DFT results

* TaZrB₄ (P6/mmm, hexagonal), pair: Ta Zr: PET-MAD, in a cluster expansion on structures that the potential relaxed and DFT didn't cluster-expansion antisite content at 1000 K based on a machine-learning force field 50 %, ordering energy from an MLIP-based cluster expansion 11 meV/atom